DFT results

crystal; symmetry; functional; remark; result; experiment
Sr2Cu2Br; P-6m2; phonons alone in PBEsol, at 300 K; -; electron mean free path λ (300 K) 12.1 nm; -
LiAs3O4Cl2; Pc, monoclinic; r²SCAN+rVV10; -; volume 16.2 Å3/atom; -
ZnHf4N3; P63/mmc, hexagonal; the learned potential PET-MAD, at its own relaxed structure and not DFT's; -; "volume after relaxation with a machine learning potential 13.47 Å3/atom; formation energy ΔE_f with structures relaxed and evaluated by a machine-learned interatomic potential -1.454 eV/atom; machine-learned force field energy above the hull of competing phases at MLFF-optimised geometries 56 meV atom⁻¹"; -
V3Te4; C2/m, monoclinic; r²SCAN+rVV10; the magnetic order is undecided; "maximum local magnetic moment 2.15 Bohr magnetons; magnetization 0.00 T; magnitude of the spin polarisation P at the Fermi energy 0.0 %; min(E_non-FM) − E_FM -3 meV per magnetic atom"; -
NaBF4; I-42m, tetragonal; r2SCAN meta-GGA; -; ΔE_f -3.17 eV/atom; NaBF4 (Cmcm): formation enthalpy = -1774 kJ/mol (single crystal, 298 K)
K5Te3; I4/m, tetragonal; r²SCAN+rVV10; -; net magnetic moment μ 0.00 μB/atom; -
Cs2SnO3; Cmcm, orthorhombic; r²SCAN+rVV10; -; ΔE_f -1.83 eV/atom; -
NaLiBeI4; I-4, tetragonal; r²SCAN+rVV10; -; "modulus of rigidity 2.2 GPa; Young's modulus of elasticity 6.3 GPa"; -
BaSn3; Pm-3m, cubic; r2SCAN meta-GGA; -; "width of the spectral range with hyperbolic behavior 0.00 eV; lowest plasma energy ħω_p over all polarisations 4.42 eV; 532 nm reflectivity contrast between light polarizations 0 points"; -
Al(N3)Cl2; P-1, triclinic; r²SCAN+rVV10; -; "mass per unit volume 2.38 g/cc; energy above the convex hull of competing phases 294 meV atom⁻¹; E_coh 4.20 eV/atom"; -
AgGe3SbTe5; R3m, rhombohedral; r²SCAN+rVV10; -; "mass per unit volume 6.63 g/cc; energy above the convex hull of competing phases 33 meV atom⁻¹; E_coh 3.12 eV/atom"; -
ordered PtSe0.25S0.75; P-4m2, tetragonal; r2SCAN meta-GGA; -; net magnetic moment μ 0.00 μB/atom; -